DFT results

[PBE+D3(BJ)] K4IF3 (Pm-3m) (remark: doubtful: the cell and its end members may not have kept one structure): ΔE_mix vs. Fm-3m KI and Fm-3m KF = 298.5 meV atom⁻¹
[PBE] K4I3F (Pm-3m) (remark: doubtful: the cell and its end members may not have kept one structure): ΔE_mix vs. Fm-3m KI and Fm-3m KF = 143.7 meV atom⁻¹